Simulation summary

Q: What does LDA give for C₃₁H₁₉N₃ in Cc (under biaxial strain of -1.5% in the (001) plane)?
A: The theoretical band gap is 2.2 eV.

Task: estimate the PBEsol result for Pb₂NbIrO₆ in P4/mmm (P4/mmm ordering, 67% unlike pairs).
Answer: volume per atom 13 Å³/atom

Q: What does rev-vdW-DF2 give for LiO2I in P42/ncm?
A: The compression modulus is 42 GPa.

Task: estimate the sX-LDA result for Si3Ge4 in C2/m.
Answer: theoretical smallest direct gap 1.168 eV

Q: What does LDA give for an atomically thin sheet of ScSb₃Se₄Te₂ (uniaxial ΔL/L_0 = +2% along the in-plane direction orthogonal to a shortest lattice vector) (remark: doubtful)?
A: The E_vac − E_CBM is 5.0 eV.

Task: estimate the PBEsol result for ScCuTe₂ in R-3m.
Answer: volume per atom 23 Å³/atom

Task: estimate the MACE-MPA-0 (machine-learned potential) result for Zr₂MoGe₂ in P4/mbm.
Answer: enthalpy of formation -0.7 eV/atom

Task: estimate the EAM (force field) result for TiMo₆ in Fmmm.
Answer: volume per atom 16 Å³/atom

Q: What does rSCAN give for Zn₅CdSnO₈ in Immm?
A: The volume per atom is 11 Å³/atom.

Task: estimate the LDA result for AgIn₆Sn in P4/mmm.
Answer: theoretical band gap 0.0 eV

Q: What does r²SCAN give for V₂Cr₃Ru in R-3m?
A: The net spin moment is 0.3 μB/atom.

Task: estimate the HSE06 result for antifluorite Mg₂Ge in Fm-3m (-1% uniaxial strain parallel to [001]).
Answer: theoretical band gap 0.5 eV
In experiments on unstrained Mg2Ge (Fm-3m), the band gap is 0.57 eV (0 K, indirect).

Task: estimate the r²SCAN result for ScTa₂Ga₄ in I4/mmm (cell parameters taken from ScV₂Ga₄).
Answer: average nearest-neighbor distance ⟨d_NN⟩ 2.577 Å and average Ta-site bond length (10 nearest neighbors) 2.646 Å

Task: estimate the HSE06 result for CuGaSi₂O₆ in R3 (external pressure of 5 GPa).
Answer: theoretical band gap 2.6 eV

Q: What does PBEsol give for HfCr₂AlC₂ in P6₃/mmc?
A: The compression modulus is 172 GPa.

Q: What does HSE12s+SOC give for CH₄N₂Se in P2₁2₁2 (remark: doubtful)?
A: The directionally averaged hole effective mass (harmonic mean) is 1.238 m₀.